Simulation summary

When interstitial H in amorphous Sn-Zn oxide (Sn:Zn = 1:2) is calculated with HSE06 (relaxed in HSE06) (remark: a learned potential made the glass; not checked against measurements; the RPA puts such levels lower in energy), the std. dev. over samples of the (+1/-1) CTL (lowest-energy site per charge state, hydride sites only at charge -1) is 0.09 eV.